{"compound": "filled skutterudite CaFe₄As₁₂", "method": "r2SCAN meta-GGA", "Ca 3d PDOS at EF (states/eV/Ca atom)": 0.15, "Fe 3d PDOS at EF (states/eV/Fe atom)": 0.81, "As 4s PDOS at EF (states/eV/As atom)": 0.016, "As 4p PDOS at EF (states/eV/As atom)": 0.16}
{"compound": "Li₄Ba₃Sn₈", "space_group": "C2/m", "method": "r2SCAN meta-GGA", "Ba 5d PDOS at EF (states/eV/Ba atom)": 0.16, "Sn 5s PDOS at EF (states/eV/Sn atom)": 0.021, "Sn 5p PDOS at EF (states/eV/Sn atom)": 0.16}
{"compound": "Y₄SnTe₂Se", "space_group": "P2/m", "method": "r2SCAN+rVV10", "Y 4d PDOS at EF (states/eV/Y atom)": 0.60, "Sn 5s PDOS at EF (states/eV/Sn atom)": 0.004, "Sn 5p PDOS at EF (states/eV/Sn atom)": 0.12, "Te 5s PDOS at EF (states/eV/Te atom)": 0.004, "Te 5p PDOS at EF (states/eV/Te atom)": 0.078, "Se 4p PDOS at EF (states/eV/Se atom)": 0.046}
{"compound": "FeCoAl₂", "space_group": "I4/mmm", "method": "r2SCAN meta-GGA", "Fe 3d PDOS at EF (states/eV/Fe atom)": 0.33, "Co 3d PDOS at EF (states/eV/Co atom)": 0.28, "Al 3p PDOS at EF (states/eV/Al atom)": 0.085}
{"compound": "CrNbSe₄S", "space_group": "P2₁/m", "method": "r2SCAN+rVV10", "Cr 3d PDOS at EF (states/eV/Cr atom)": 0.22, "Nb 4d PDOS at EF (states/eV/Nb atom)": 0.50, "Se 4p PDOS at EF (states/eV/Se atom)": 0.23, "S 3p PDOS at EF (states/eV/S atom)": 0.076}
{"compound": "MnCuAu", "space_group": "I4mm", "method": "r2SCAN meta-GGA", "Mn 3d PDOS at EF (states/eV/Mn atom)": 0.20, "Cu 3d PDOS at EF (states/eV/Cu atom)": 0.055, "Au 5d PDOS at EF (states/eV/Au atom)": 0.051}
{"compound": "LaPdAuSn", "space_group": "P-3m1", "method": "r2SCAN meta-GGA", "La 5d PDOS at EF (states/eV/La atom)": 0.85, "La 4f PDOS at EF (states/eV/La atom)": 0.10, "Pd 4d PDOS at EF (states/eV/Pd atom)": 0.29, "Au 5d PDOS at EF (states/eV/Au atom)": 0.098, "Sn 5s PDOS at EF (states/eV/Sn atom)": 0.036, "Sn 5p PDOS at EF (states/eV/Sn atom)": 0.86}
{"compound": "YNi₄Pt", "space_group": "F-43m", "method": "r2SCAN meta-GGA", "Y 4d PDOS at EF (states/eV/Y atom)": 0.44, "Ni 3d PDOS at EF (states/eV/Ni atom)": 1.13, "Pt 5d PDOS at EF (states/eV/Pt atom)": 0.59}